Task: estimate the HISS result for silicon dangling bond with two Si neighbors and one O neighbor, near the interface between Si(001) and Al2O3 (0.6 Å into the Si from interface 1, the upper (001) face of Si against Al2O3, total charge 0, reaction: Si• + HF → Si-F + H) (remark: one path at one site in one model; the released atom ends up bonded, not free; not checked against measurements).
Answer: EIS relative to neutral DB + HF(g) -0.51 eV, ΔEFS vs. DB⁰ + HF(g) -0.72 eV and reaction energy at infinite separation of reactants and products 0.06 eV

Q: What does PBE0-D3(BJ)//ωB97X-D3(BJ) give for the gas-phase dissociation MoCl2(NCMe) → MoCl2 + MeCN (NCMe: acetonitrile) (remark: not checked against measurements)?
A: The bond dissociation energy D_0 is 1.80 eV.

Task: estimate the ωB97M-V//ωB97X-D3(BJ) result for gaseous SiH3(iPr-amd) (name: (N,N'-diisopropylacetamidinato)silane) (remark: not checked against measurements).
Answer: ionization energy without geometry relaxation 7.95 eV and ionization energy (adiabatic, cation rearranged) 7.12 eV

Q: What does hybrid DFT (HSE06) give for S atom adsorbed on the surface of a freestanding 1T-SnS2 monolayer (remark: not checked against measurements)?
A: The q = 0 formation energy w.r.t. α-S is 0.92 eV, the neutral-state formation energy at the Sn-rich chemical potential limit is 1.60 eV and the neutral-state formation energy at the S-rich chemical potential limit is 0.92 eV.

Task: estimate the ωB97X-D3(BJ) result for gaseous CaF2⁻ (doublet, anion of: calcium difluoride).
Answer: stockholder (Hirshfeld) charge on Ca 0.04 e, Hirshfeld partial charge on each fluorine atom -0.52 e, Hirshfeld atomic spin population of calcium 0.98 and integrated spin density on each F atom (Hirshfeld partitioning) 0.01

Q: What does RPBE at r2SCAN's lattice give for the C–C complex (CO–CO) in m-HfO2 (charge +2, at a 3-fold site of O, C1 symmetry, local vibrational mode: the only one, mainly a stretch of C-C) (remark: its lab check passed, but had no case like this)?
A: The harmonic vibrational frequency is 1866 cm^-1.

Task: estimate the ωB97M(2)//PBE0-D3(BJ) result for the gas-phase reaction TeMe2 + NH3 → TeMe(NH2) + CH4 (remark: not checked against measurements; the barrier from the reactants' complex may be much higher).
Answer: enthalpy of activation at 298 K (one step, relative to separated reactants) 285.3 kJ/mol

Q: What does DD-RSH-CAM give for C on the O site (CO) in baddeleyite (ZrO2) (Wyckoff position 4e, coordinated by 3 Zr and 1 O at an average distance of 2.21 Å) (remark: an unsure finite-size correction)?
A: The ε(6+/3+) − Ev is 3.41 eV and the Ec − ε(6+/3+) is 2.88 eV.

Q: What does optB88-vdW//rev-vdW-DF2 give for the reaction Ru(tmm)* + O* → Ru(CH2C(CH)CH2)* + OH* on Ru(0001) (tmm: trimethylenemethane) (remark: this method puts whole depositions too far uphill)?
A: The ΔEr (each adsorbed species calculated separately) is 0.26 eV.

Q: What does PBEsol ΔSCF on r2SCAN+rVV10 geometries give for a surface Al atom (bonded to 6 Ru and 3 Al, and to Sn of the adsorbate; 0.1 Å below the adsorbate-free surface's top heavy atom; one of 2 alike) beside intact adsorbed Sn(NMe2)4 on bare RuAl(110) (coverage 1.00 per nm²) (remark: its lab check passed, but had no case like this; partly dissociated, with a bond stretched by over 18%; its calibration, in a metal, may not carry over; at best metastable, as a reacted form is lower)?
A: The Al 2p3/2 BE (vs. EF, one-point calibration to experiment) is 71.82 eV.

Q: What does DFT (r2SCAN) give for an O atom (bonded to 1 In, 2 Ga and 1 Zn; 2.91 Å from the defect) at an O vacancy (charge +2; the missing O was bonded to 1 In and 2 Zn; nearest metals In at 2.1 Å, Zn at 2.3 Å, Zn at 3.0 Å, Ga at 3.3 Å and Zn at 3.4 Å) in amorphous phase of In-Ga-Zn-O with 1:3:6 cation stoichiometry (remark: not checked against measurements; a learned potential made the glass; without the cell's charged background, about 0.2 eV higher per unit of positive charge; with the core hole its sign may differ)?
A: The initial-state O 1s core-level binding energy shift relative to the O average in the defect-free film is 0.87 eV and the initial-state O 1s core-level shift (CLS) from the same atom's binding energy in the pristine structure is 0.25 eV.

Task: estimate the DFT (PBEsol) result for LaCu2 (space group P6/mmm) (r2SCAN structure).
Answer: ballistic conductance per unit area across the (0001) plane 0.496 ×10¹⁵ S/m², ballistic conductance per unit area across the (10-10) plane 0.697 ×10¹⁵ S/m², ballistic conductance per unit area across the (11-20) plane 0.722 ×10¹⁵ S/m² and ballistic conductance per unit area across the (10-11) plane 0.645 ×10¹⁵ S/m²

Task: estimate the RPBE result for Al (space group #225) ([100] tensile test under a steady hydrostatic tensile preload of 2 GPa, otherwise free to deform, stress and strain zeroed after preloading) (remark: past the first instability in r2SCAN).
Answer: true axial stress σt under 35% tensile strain 9.89 GPa, true axial stress σt under 37.5% tensile strain 9.80 GPa and true axial stress σt under 40% tensile strain 9.64 GPa

Task: estimate the rev-vdW-DF2 result for RhCl(PF3)2* → Rh(PF3)2* + Cl* on Rh(111) precovered with 2.5 Cl/nm² (periodic surface cell of 1.57 square nanometres) (remark: this method missed its lab check on clean surfaces' barriers; it may split as it lands).
Answer: activation energy from the adsorbed reactant 0.10 eV

Task: estimate the LC-ωPBE + transition-state theory with a kT/h prefactor result for a Si3≡Si• dangling bond near the SiO2/Si(001) interface, model 3 (0.8 Å into the Si from interface 2, total charge 0, reaction: Si• + H2 → Si-H + H) (remark: one path at one site in one model; the same calculation in HSE06 missed its lab check).
Answer: log10 of the ZPE-corrected forward rate constant in s⁻¹ at 125 °C 1.8 and log10 of the ZPE-corrected forward rate constant in s⁻¹ at 400 °C 6.6

Q: What does r2SCAN+rVV10 give for a full inhibitor layer of ethanol (bound by EtOH → C2H5O* + H*, opening a bond of the surface) on dimerized Si(100)-(2×1) surface saturated with one H atom per dimer atom (grafting density 3.4 molecules/nm², 1.18 nm² simulation cell) (remark: this layer may not form)?
A: The absolute energy of the slab's highest occupied level (vs. vacuum) is -4.52 eV and the energy of the slab's lowest empty electronic level with the vacuum level at zero is -2.81 eV.